DFT results

We ran scalar-relativistic Hartree-Fock on the Rh + Bi system (two neutral atoms in free space) (lowest electronic state found, head-on collision, vs. center-of-mass energy) (remark: not checked against measurements) and found that its r_min(E = 300 eV) is 1.018 Å, its r_min(E = 1000 eV) is 0.760 Å and its r_min(E = 3000 eV) is 0.557 Å.
We ran scalar-relativistic PBE0 on an isolated pair of neutral F and Au atoms (lowest electronic state found, head-on collision, by centre-of-mass energy) (remark: not checked against measurements) and found that its r_min(E = 1 eV) is 1.514 Å, its r_min(E = 3 eV) is 1.454 Å, its r_min(E = 10 eV) is 1.328 Å, its r_min(E = 30 eV) is 1.161 Å, its r_min(E = 100 eV) is 0.936 Å and its r_min(E = 300 eV) is 0.720 Å.
When the Be + Re system (two neutral atoms in free space) (lowest electronic state found, head-on collision, vs. center-of-mass energy) is calculated with scalar-relativistic PBE0 (remark: not checked against measurements; lacks spin-orbit coupling, which matters here), the r_min(E = 1 eV) is 1.655 Å, the r_min(E = 3 eV) is 1.511 Å, the r_min(E = 10 eV) is 1.280 Å, the r_min(E = 30 eV) is 1.042 Å and the r_min(E = 100 eV) is 0.792 Å.
We ran scalar-relativistic PBE0 on an isolated pair of neutral Cr and Xe atoms (lowest electronic state found, head-on collision, by centre-of-mass energy) (remark: not checked against measurements) and found that its r_min(E = 1000 eV) is 0.618 Å and its r_min(E = 3000 eV) is 0.4399 Å.
When an isolated pair of neutral P and Lu atoms (lowest electronic state found, head-on collision, by centre-of-mass energy) is calculated with scalar-relativistic ωB97M-V (remark: not checked against measurements), the r_min(E = 1 eV) is 1.811 Å, the r_min(E = 3 eV) is 1.726 Å, the r_min(E = 10 eV) is 1.546 Å, the r_min(E = 30 eV) is 1.306 Å, the r_min(E = 100 eV) is 1.040 Å and the r_min(E = 300 eV) is 0.798 Å.
When the V + Cd system (two neutral atoms in free space) (lowest electronic state found, head-on collision, vs. center-of-mass energy) is calculated with scalar-relativistic PBE0 (remark: not checked against measurements), the r_min(E = 1000 eV) is 0.604 Å and the r_min(E = 3000 eV) is 0.4197 Å.
We ran scalar-relativistic LDA on an isolated pair of neutral Rb and Cs atoms (lowest electronic state found, head-on collision, by centre-of-mass energy) (remark: not checked against measurements) and found that its r_min(E = 1000 eV) is 0.700 Å and its r_min(E = 3000 eV) is 0.4927 Å.
When the Ni + As system (two neutral atoms in free space) (lowest electronic state found, head-on collision, vs. center-of-mass energy) is calculated with scalar-relativistic CCSD(T) (remark: not checked against measurements), the r_min(E = 1 eV) is 1.669 Å, the r_min(E = 3 eV) is 1.586 Å, the r_min(E = 10 eV) is 1.426 Å, the r_min(E = 30 eV) is 1.227 Å and the r_min(E = 100 eV) is 0.993 Å.
We ran scalar-relativistic PBE0 on an isolated pair of neutral Ca and Co atoms (lowest electronic state found, head-on collision, by centre-of-mass energy) (remark: not checked against measurements) and found that its r_min(E = 1 eV) is 1.759 Å, its r_min(E = 3 eV) is 1.562 Å, its r_min(E = 10 eV) is 1.332 Å, its r_min(E = 30 eV) is 1.131 Å, its r_min(E = 100 eV) is 0.893 Å and its r_min(E = 300 eV) is 0.693 Å.
We ran scalar-relativistic ωB97M-V on the Cl + Fe system (two neutral atoms in free space) (lowest electronic state found, head-on collision, vs. center-of-mass energy) (remark: not checked against measurements) and found that its r_min(E = 1000 eV) is 0.4752 Å and its r_min(E = 3000 eV) is 0.3184 Å.
When an isolated pair of neutral P and V atoms (lowest electronic state found, head-on collision, by centre-of-mass energy) is calculated with scalar-relativistic r2SCAN (remark: not checked against measurements), the r_min(E = 300 eV) is 0.688 Å, the r_min(E = 1000 eV) is 0.4503 Å and the r_min(E = 3000 eV) is 0.2954 Å.
We ran scalar-relativistic MP2 on the F + Na system (two neutral atoms in free space) (lowest electronic state found, head-on collision, vs. center-of-mass energy) (remark: not checked against measurements) and found that its r_min(E = 1 eV) is 1.336 Å, its r_min(E = 3 eV) is 1.286 Å, its r_min(E = 10 eV) is 1.168 Å, its r_min(E = 30 eV) is 0.981 Å, its r_min(E = 100 eV) is 0.674 Å and its r_min(E = 300 eV) is 0.4782 Å.
When an isolated pair of neutral Cu and Ba atoms (lowest electronic state found, head-on collision, by centre-of-mass energy) is calculated with scalar-relativistic LDA (remark: not checked against measurements), the r_min(E = 1000 eV) is 0.641 Å and the r_min(E = 3000 eV) is 0.4586 Å.
When an isolated pair of neutral Mo and Cs atoms (lowest electronic state found, head-on collision, by centre-of-mass energy) is calculated with scalar-relativistic MP2 (remark: not checked against measurements; less sure, as one determinant describes the pair poorly), the r_min(E = 1 eV) is 2.487 Å, the r_min(E = 3 eV) is 2.154 Å and the r_min(E = 10 eV) is 1.824 Å.
When an isolated pair of neutral H and Mg atoms (lowest electronic state found, head-on collision, by centre-of-mass energy) is calculated with scalar-relativistic PBE0 (remark: not checked against measurements), the r_min(E = 1000 eV) is 0.0998 Å.
When the Pd + La system (two neutral atoms in free space) (lowest electronic state found, head-on collision, vs. center-of-mass energy) is calculated with scalar-relativistic Hartree-Fock (remark: not checked against measurements), the r_min(E = 1000 eV) is 0.725 Å and the r_min(E = 3000 eV) is 0.525 Å.
We ran scalar-relativistic PBE0 on the Mg + V system (two neutral atoms in free space) (lowest electronic state found, head-on collision, vs. center-of-mass energy) (remark: not checked against measurements) and found that its r_min(E = 1000 eV) is 0.4206 Å and its r_min(E = 3000 eV) is 0.268 Å.
When the Ca + Ir system (two neutral atoms in free space) (lowest electronic state found, head-on collision, vs. center-of-mass energy) is calculated with scalar-relativistic r2SCAN (remark: not checked against measurements), the r_min(E = 300 eV) is 0.846 Å, the r_min(E = 1000 eV) is 0.623 Å and the r_min(E = 3000 eV) is 0.4421 Å.
When the Cu + Sn system (two neutral atoms in free space) (lowest electronic state found, head-on collision, vs. center-of-mass energy) is calculated with scalar-relativistic LDA (remark: not checked against measurements), the r_min(E = 1 eV) is 1.790 Å, the r_min(E = 3 eV) is 1.711 Å, the r_min(E = 10 eV) is 1.551 Å, the r_min(E = 30 eV) is 1.344 Å, the r_min(E = 100 eV) is 1.096 Å and the r_min(E = 300 eV) is 0.864 Å.
When an isolated pair of neutral B and Kr atoms (lowest electronic state found, head-on collision, by centre-of-mass energy) is calculated with scalar-relativistic ωB97M-V (remark: not checked against measurements), the r_min(E = 1 eV) is 2.067 Å, the r_min(E = 3 eV) is 1.700 Å, the r_min(E = 10 eV) is 1.359 Å, the r_min(E = 30 eV) is 1.093 Å, the r_min(E = 100 eV) is 0.811 Å and the r_min(E = 300 eV) is 0.565 Å.
We ran scalar-relativistic r2SCAN on the Sc + Zr system (two neutral atoms in free space) (lowest electronic state found, head-on collision, vs. center-of-mass energy) (remark: not checked against measurements) and found that its r_min(E = 1000 eV) is 0.569 Å and its r_min(E = 3000 eV) is 0.390 Å.
When an isolated pair of neutral S and Se atoms (lowest electronic state found, head-on collision, by centre-of-mass energy) is calculated with scalar-relativistic ωB97M-V (remark: not checked against measurements), the r_min(E = 1 eV) is 1.607 Å, the r_min(E = 3 eV) is 1.553 Å, the r_min(E = 10 eV) is 1.431 Å, the r_min(E = 30 eV) is 1.251 Å, the r_min(E = 100 eV) is 0.991 Å and the r_min(E = 300 eV) is 0.734 Å.
When the Al + Hg system (two neutral atoms in free space) (lowest electronic state found, head-on collision, vs. center-of-mass energy) is calculated with scalar-relativistic LDA (remark: not checked against measurements), the r_min(E = 1 eV) is 2.001 Å, the r_min(E = 3 eV) is 1.839 Å, the r_min(E = 10 eV) is 1.591 Å, the r_min(E = 30 eV) is 1.333 Å, the r_min(E = 100 eV) is 1.055 Å and the r_min(E = 300 eV) is 0.812 Å.
When an isolated pair of neutral Ar and Pt atoms (lowest electronic state found, head-on collision, by centre-of-mass energy) is calculated with scalar-relativistic r2SCAN (remark: not checked against measurements), the r_min(E = 300 eV) is 0.846 Å, the r_min(E = 1000 eV) is 0.614 Å and the r_min(E = 3000 eV) is 0.4326 Å.
When the Si + Ir system (two neutral atoms in free space) (lowest electronic state found, head-on collision, vs. center-of-mass energy) is calculated with scalar-relativistic CCSD(T) (remark: not checked against measurements; lacks spin-orbit coupling, which matters here), the r_min(E = 1 eV) is 1.623 Å, the r_min(E = 3 eV) is 1.571 Å, the r_min(E = 10 eV) is 1.449 Å, the r_min(E = 30 eV) is 1.271 Å, the r_min(E = 100 eV) is 1.035 Å and the r_min(E = 300 eV) is 0.805 Å.
When the Ne + Rb system (two neutral atoms in free space) (lowest electronic state found, head-on collision, vs. center-of-mass energy) is calculated with scalar-relativistic Hartree-Fock (remark: not checked against measurements), the r_min(E = 1000 eV) is 0.4574 Å and the r_min(E = 3000 eV) is 0.2987 Å.
When the Ni + Y system (two neutral atoms in free space) (lowest electronic state found, head-on collision, vs. center-of-mass energy) is calculated with scalar-relativistic MP2 (remark: not checked against measurements; less sure, as one determinant describes the pair poorly), the r_min(E = 100 eV) is 1.003 Å.
When the P + Co system (two neutral atoms in free space) (lowest electronic state found, head-on collision, vs. center-of-mass energy) is calculated with scalar-relativistic r2SCAN (remark: not checked against measurements; r2SCAN's free Co atom has a configuration that isn't the lowest in CCSD(T)), the r_min(E = 1 eV) is 1.553 Å, the r_min(E = 3 eV) is 1.475 Å, the r_min(E = 10 eV) is 1.316 Å, the r_min(E = 30 eV) is 1.113 Å and the r_min(E = 100 eV) is 0.876 Å.
When the Ne + Cd system (two neutral atoms in free space) (lowest electronic state found, head-on collision, vs. center-of-mass energy) is calculated with scalar-relativistic MP2 (remark: not checked against measurements), the r_min(E = 1 eV) is 2.136 Å, the r_min(E = 3 eV) is 1.808 Å, the r_min(E = 10 eV) is 1.495 Å, the r_min(E = 30 eV) is 1.240 Å, the r_min(E = 100 eV) is 0.965 Å and the r_min(E = 300 eV) is 0.714 Å.
When the Hf + Au system (two neutral atoms in free space) (lowest electronic state found, head-on collision, vs. center-of-mass energy) is calculated with scalar-relativistic Hartree-Fock (remark: not checked against measurements; lacks spin-orbit coupling, which matters here), the r_min(E = 1 eV) is 2.118 Å, the r_min(E = 3 eV) is 1.999 Å, the r_min(E = 10 eV) is 1.768 Å, the r_min(E = 30 eV) is 1.513 Å and the r_min(E = 100 eV) is 1.236 Å.
When the C + Kr system (two neutral atoms in free space) (lowest electronic state found, head-on collision, vs. center-of-mass energy) is calculated with scalar-relativistic MP2 (remark: not checked against measurements), the r_min(E = 1 eV) is 1.873 Å, the r_min(E = 3 eV) is 1.598 Å, the r_min(E = 10 eV) is 1.320 Å, the r_min(E = 30 eV) is 1.084 Å, the r_min(E = 100 eV) is 0.829 Å and the r_min(E = 300 eV) is 0.592 Å.
We ran scalar-relativistic Hartree-Fock on the Mg + Tc system (two neutral atoms in free space) (lowest electronic state found, head-on collision, vs. center-of-mass energy) (remark: not checked against measurements) and found that its r_min(E = 3000 eV) is 0.3325 Å.